Pb3SeTe2 [I4/mmm]; PBE0@PBE; computed bandgap 1.34 eV
ordered Ge1.5Si1.5C [P3m1], substitutional Ga on the Si site (Ga(Si)) (site 2 of 3), site fraction 1/12; PBEsol; N(E) within ~0.4 eV of E_F 0.207 states/eV per atom
NbWMo [Fmm2], (010) surface, t_film = 6.8 Å; PBEsol; surface energy 3.17 J m-2
CoPd2Ni [Pmm2], (110) surface, 6.4 Å film; PBEsol; mean distance to the closest neighbouring atom 2.473 Å; slab thickness between the outermost nuclei 4.390 Å; min. internuclear distance 2.428 Å
Al4B4N4AsP3 [P-6m2]; r2SCAN+rVV10 (remark: doubtful: it includes the strain energy of another functional's geometry); ΔH_f -0.54 eV per atom
GeSnSTe [Amm2], 2D sheet, 1L; HSE06; computed bandgap 0.88 eV
BiSbSeTe2 [P-1], neutral Sb interstitial, 30-atom cell; r2SCAN+D3(BJ); maximum host-atom displacement Δr_max 2.697 Å
wurtzite aluminium nitride [P63mc], (10-10) surface, t_film = 10.9 Å; PBEsol; computed bandgap 2.62 eV; vs experimental value: bulk AlN (2H, P63mc): band gap 6.2 eV (300 K)